monoclinic Ag2Au5Zn5 in C2/m, no. 12 by r2SCAN => average Bader volume per Ag atom 16.0 Å³, average Bader volume per Au atom 20.0 Å³, average Bader volume per Zn atom 12.3 Å³
monoclinic Mg7Zn5 in C2/m, no. 12 by r2SCAN => stiffness matrix element C11 65.5 GPa, stiffness matrix element C12 41.0 GPa, stiffness matrix element C13 43.2 GPa, stiffness matrix element C22 103 GPa, stiffness matrix element C23 27.6 GPa, stiffness matrix element C33 87.6 GPa
hexagonal Sc3AgAl3Si2 in P-62m, no. 189 by r2SCAN (remark: metallic, and in good metals electrons carry most of the heat) => Pugh's ductility index (B/G) 1.78, longitudinal wave speed c_L 6.72 km/s, transverse acoustic velocity 3.81 km/s, average sound velocity 4.24 km/s, Debye temperature (Θ_D) 486 K, glass limit of κ_lat 1.2 W m⁻¹ K⁻¹
triclinic C19H15ClN2O in P-1, no. 2 by r2SCAN => E_g (r2SCAN, no SOC) 2.34 eV
triclinic Pm6CrSi2S14 in P1, no. 1 by r2SCAN => occupation n_5d per Pm atom 1.8, occupation n_3d per Cr atom 4.7, centre of gravity of the occupied Cr 3d states with respect to the top of the valence band -2.27 eV, occupation n_3p per Si atom 2.2, occupation n_3p per S atom 4.7, centre of gravity of the occupied S 3p states with respect to the top of the valence band -3.90 eV
In5As3S3 in Pmm2 by r²SCAN+rVV10 shifted to the HSE06 gap => refractive index extrapolated to infinite wavelength 2.83, high-frequency dielectric constant ε_∞ 8.03, refractive index at a wavelength of 589 nm 3.10, birefringence Δn at long wavelengths 0.036, 589 nm birefringence 0.241, energy at which direct absorption first reaches 1 per micrometre 1.24 eV
monoclinic NaCoTiSe3 in P2_1/m, no. 11 by r2SCAN => DOS effective mass m_d* of the conduction band 1.3 m0, N_c at 300 K 3.8e+19 cm⁻³, energy difference from the first conduction band to the next with the same spin 0.05 eV, effective mass of holes 1.9 m0, density-of-states mass m_d* for holes 3.1 m0, effective density of states in the valence band at 300 K 1.4e+20 cm⁻³
tetragonal CaCu2SiS4 in I-42m, no. 121 by r2SCAN => closest Si–S contact distance 2.13 Å, closest Cu–S contact distance 2.34 Å, closest Ca–S contact distance 2.74 Å
Al2TeO6 in Pnnm by r2SCAN => E_hull 88 meV/atom, E_coh per atom 5.24 eV atom⁻¹, calculated density 5.05 g/cm3, ΔH_f (incl. SOC) -2.284 eV atom⁻¹
tetragonal Mg3AgGa12 in P4/mmm, no. 123 by r2SCAN => ε″ (interband, 3 eV) 8.1, ε″ (interband, 5 eV) 2.0
monoclinic C14H9BrOS in P2_1, no. 4 by HSE06 => theoretical bandgap 4.1 eV
monoclinic Cu2S2O7 in C2/c, no. 15 by r2SCAN => E_hull 159 meV/atom, E_coh per atom 4.07 eV atom⁻¹, calculated density 3.38 g/cm3
monoclinic La6SnP2Se3 in C2/m, no. 12 by r²SCAN+rVV10 => average volume per atom 29 Å³ per atom
CoNi2 in Pm by r2SCAN => intraband plasma frequency 6.40 eV, rms band velocity at the Fermi level 3.83 ×10⁵ m/s, bulk resistivity × electron mean free path 6.87 ×10⁻¹⁶ Ω m², ω_p,min 5.79 eV, ω_p,max 7.25 eV, product of bulk resistivity and mean free path (ρ_0λ) along the optimal axis 4.93 ×10⁻¹⁶ Ω m²
trigonal La2PdPt3Sn2 in P3m1, no. 156 by r2SCAN => DOS(E_F) 0.53 per eV per atom
La4RuPd3 in Pmm2 by r2SCAN => occupation n_5d per La atom 2.1, E_F-referenced center of mass of the occupied La 5d partial DOS -2.14 eV, occupation n_4f per La atom 0.2, E_F-referenced center of mass of the occupied La 4f partial DOS -1.97 eV, occupation n_4d per Ru atom 7.4, E_F-referenced center of mass of the occupied Ru 4d partial DOS -1.74 eV